First-principles data

| compound | symmetry | system | method | remark | result | experiment |
|---|---|---|---|---|---|---|
| orthorhombic tin monosulfide | Pnma | - | DFT (r2SCAN) | - | electron density-of-states effective mass 0.49 m_e; electron effective mass in the lightest direction 0.24 m_e; m*<sub>e</sub> along the heaviest axis 0.49 m_e; vertical energy gap from the conduction band edge to the next band up 0.98 eV; hole DOS mass 1.65 m_e; smallest principal effective mass of holes 0.50 m_e | electron mass 0.45 m_e (orthorhombic, density-of-states), hole mass 0.95 m_e (orthorhombic, density-of-states) |
| K2SrZnBi2 | R-3m | element: Sr | r2SCAN, harmonic | - | one-dimensional root-mean-square displacement of strontium at 298 K from r2SCAN 0.156 Å | - |
| N<sub>2</sub>NaTa | R-3m | - | DFT (r2SCAN) | - | calculated density 8.10 g/cm3; decomposition energy (negative if stable) -166 meV atom⁻¹; cohesive energy per atom 5.77 eV/atom | - |
| As<sub>4</sub>Cu<sub>3</sub>Nd<sub>4</sub>Sb<sub>4</sub> | P-42m | - | DFT (r2SCAN) | 4f moments left out | net magnetic moment μ 0.00 Bohr magnetons per atom | - |
| AsK<sub>2</sub>S<sub>3</sub>Tl | Cm | - | r2SCAN+rVV10 | - | mean atomic volume 27.1 Å³/atom | - |
| SrAl2Se4 | Cccm | - | DFT (r2SCAN) | without LO-TO splitting | maximum zone-center phonon frequency (no LO-TO splitting) 436 cm^-1 | - |
| Ag<sub>2</sub>AuI<sub>3</sub> | P3m1 | - | hybrid DFT (HSE06) | - | theoretical direct band gap 1.47 eV | - |
| As<sub>4</sub>Li<sub>9</sub>Na<sub>3</sub> | Pm-3m | - | DFT (r2SCAN) | - | clamped-ion dielectric permittivity ε(∞) 6.95; lowest optical phonon frequency at Γ 37 cm^-1; highest optical phonon frequency for q → 0 including the nonanalytic term 425 cm^-1; average frequency ω<sub>avg</sub> of the polar lattice vibrations 41 cm^-1 | - |
| HgO<sub>2</sub>Sr | R-3m | - | G₀W₀@r2SCAN (with r2SCAN's spin-orbit coupling added) | - | theoretical direct QP gap (G₀W₀+SOC) 4.82 eV; theoretical energy difference between the lowest direct and fundamental quasiparticle gaps (G₀W₀ including spin–orbit coupling) 0.24 eV | - |
| BiRbSr | P4/nmm | temperature: 300 | Boltzmann equation in PET-MAD, on a structure that the potential relaxed and DFT didn't | - | κ<sub>C</sub>/(κ<sub>P</sub> + κ<sub>C</sub>) at 300 K (phonon BTE, ML potential) 7 %; relative weight of the four-phonon channel in the scattering of phonons that carry heat, from MLIP-based Boltzmann transport at 300 K 12 %; thermal-conductivity-weighted median phonon mean free path at 300 K from the BTE with a machine-learning interatomic potential 4.7 nm | - |
| Cr<sub>3</sub>O<sub>12</sub>RbTl<sub>2</sub> | C2/m | - | r2SCAN+rVV10 | - | dn_avg/dP 44.93 10⁻³ per GPa; maximum stress-optic coefficient 27.39 per TPa; maximum M<sub>2</sub> (longitudinal acoustic mode) 98.89 10⁻¹⁵ s³/kg; highest value of the Brillouin figure n⁷p²/(ρv) 808 10⁻⁹ m² s/kg | - |
| ThAuSn | Imm2 | - | DFT (r2SCAN) | - | mean atomic volume 25.0 Å³/atom | - |